DFT results

formula  symmetry  case  functional  remark  result
Sc$_2$NS  P6$_3$/mmc  -  DFT-HSE06  doubtful: it includes the strain energy of another functional's geometry  energy of formation -2.04 eV per atom
YRu$_2$ (10-10) surface  P6$_3$/mmc  film thickness 13.5 Å  PET-OMat-S (machine-learned potential)  -  surface energy 1.64 J/m²
GaAl$_6$P$_6$As  R3m  neutral F interstitial, 42-atom cell, chemical potentials of the pure elements  DFT-PBEsol  -  defect formation energy -2.13 eV
ZrPd$_5$Ag$_2$  I4/mmm  -  PET-MAD-S 1.6 (machine-learned potential)  -  shear modulus (Hill average) 51.66 GPa; Young's modulus (Hill average) 136.8 GPa; elastic constant C11 176.0 GPa; elastic constant C12 98.89 GPa; elastic constant C13 110.7 GPa; elastic constant C33 171.2 GPa
Sc$_3$In$_2$Te$_6$ (110) surface  C2/m  film thickness 11.9 Å  DFT-r2SCAN  -  electron affinity 4.66 eV
trirutile Cr$_2$TeO$_6$ (001) surface  -  film thickness 9.1 Å  HSE03  -  largest spin moment on one atom 2.582 μB
RbAcIn$_2$Br$_6$  R3  Hg-for-In substitution (site 1 of 2), site fraction 1/6  PBEsol+SOC  -  net spin moment of the cell 0.999 μB; largest spin moment on one atom 0.329 μB; largest orbital moment on one atom, in size 0.004 μB
Fe2NiAs  I4/mmm  (100) surface, 3.5 Å film  DFT (LDA)  -  work function 4.21 eV
Pd$_5$Zn$_6$  C2/m  -  PET-OMat-S (machine-learned potential)  -  shear modulus (Hill average) 33.84 GPa; Young's modulus (Hill average) 92.43 GPa; Poisson's ratio (Hill average) 0.365; longitudinal speed of sound in a polycrystal 4.179 km/s; transverse speed of sound in a polycrystal 1.924 km/s; elastic Debye temperature 260.2 K
NdNi2P2  I4/mmm  (100) surface, 3.9 Å film  MS-PBEl  -  net moment 0.67 μB per atom
Zn$_2$V$_3$O$_8$  C2/m  neutral O monovacancy (site 1 of 3), 26-atom simulation cell  DFT-HSE06  doubtful: the cells may be in different spin or electronic states, so their differences needn't come from the stated change  calculated widest gap near the Fermi level 1.377 eV; calculated gap between filled and empty levels 1.377 eV; net spin moment of the cell 2 μB; largest spin moment on one atom 0.881 μB
ordered In$_{0.25}$Al$_{0.75}$N  Pm  C-for-N substitution (site 2 of 8), site fraction 1/16  HSE12  -  calculated widest gap near the Fermi level 1.765 eV; calculated gap between filled and empty levels 1.697 eV; net spin moment of the cell 1 μB; largest spin moment on one atom 0.473 μB
Y4InSeS2  I-4m2  -  DFT-r2SCAN  -  density of states within about 0.4 eV of the Fermi level 0.272 states/eV per atom; shear modulus (Hill average) 46.47 GPa; Young's modulus (Hill average) 115.8 GPa; energy of mixing from Y4InSe3 and Y4InS3 in the I4/mmm structure 3.240 meV/atom; Poisson's ratio (Hill average) 0.246; longitudinal speed of sound in a polycrystal 5.117 km/s
G-phase MnAl$_{12}$  -  Sb-for-Mn substitution, site fraction 1/4  OFR2  -  density of states within about 0.4 eV of the Fermi level 0.395 states/eV per atom
Ta$_3$Si$_5$C$_8$  Pm  neutral Si monovacancy (site 4 of 5), 32-atom cell, chemical potentials of the pure elements  DFT-r2SCAN  -  defect formation energy 1.52 eV
ordered MnGa$_{0.25}$Al$_{0.75}$  Pmmm  neutral Mn monovacancy (next to 8 Al and 4 Mn), 32-atom cell, chemical potentials of the pure elements  DFT-r2SCAN  -  defect formation energy 1.63 eV
TiVAs  P4/nmm  -  MACE-MPA-0 (machine-learned potential)  doubtful: the cell is unstable against strain in DFT  elastic constant C44 72.54 GPa; Poisson's ratio (Hill average) 0.327
HgTl$_2$SnI$_4$ (010) surface  C2/m  film thickness 7.0 Å  HSE12s  -  ionization potential 5.66 eV
FePdMnNi  C2/m  -  DFT-HSE06  -  calculated band gap 0.00 eV
Sc$_2$Co$_6$B  Fm-3m  neutral B on the Co site, 36-atom simulation cell  BEEF-vdW  -  density of states within about 0.4 eV of the Fermi level 1.097 states/eV per atom; spin polarisation near the Fermi level -22.31 %; net spin moment of the cell 8.181 μB; largest spin moment on one atom 0.770 μB
ordered Zr$_{0.75}$Ti$_{0.25}$N  Cmmm  neutral N self-interstitial, 32-atom simulation cell  DFT-r2SCAN  -  largest shift of a host atom 0.663 Å
ZnWO$_4$  P2/c  Sc-for-Zn substitution, site fraction 1/4  DFT-HSE06  -  calculated widest gap near the Fermi level 3.550 eV; calculated gap between filled and empty levels 0.947 eV; net spin moment of the cell 1 μB; largest spin moment on one atom 0.440 μB
ordered Cs$_2$K$_{0.5}$Li$_{0.5}$FeF$_6$  R-3m  Ti-for-Fe substitution, site fraction 1/4  DFT-PBEsol  -  substitution energy -5.30 eV
Be$_2$CdSe$_3$  Fdd2  -  DFT-HSE06  -  calculated band gap 3.40 eV
SrNb$_5$O$_8$  P4/m  Ta-for-Nb substitution (4-fold site), site fraction 1/10  DFT-HSE06  -  substitution energy -0.03 eV
Rh$_3$Al$_4$  R-3m  neutral Al monovacancy (13-fold site), 28-atom supercell, Rh-rich conditions  DFT-HSE06  doubtful: it includes the strain energy of another functional's geometry  defect formation energy 1.68 eV
Sc$_3$CoGa$_3$Ge$_2$  P31m  Cu-for-Ge substitution, site fraction 1/6  DFT-PBEsol  -  substitution energy 0.62 eV
La$_2$ScTe$_2$S$_2$ (100) surface  I4/mmm  film thickness 9.5 Å  DFT-HSE06  -  calculated band gap 0.00 eV
MgS  P6$_3$mc  As-for-S substitution (site 2 of 3), site fraction 1/24  r²SCAN+rVV10  -  net spin moment of the cell 1 μB; largest spin moment on one atom 0.342 μB
CaNi$_4$Ga$_8$  C2/m  -  DFT (LDA)  -  density of states within about 0.4 eV of the Fermi level 0.370 states/eV per atom
ordered Mg$_{0.25}$Cd$_{0.75}$Se$_{0.25}$Te$_{0.75}$  P3m1  -  HISS  -  calculated band gap 1.72 eV
Ca$_3$LaAl$_8$  R3m  -  DFT-r2SCAN  -  lattice constant a 5.680 Å; lattice constant c 27.74 Å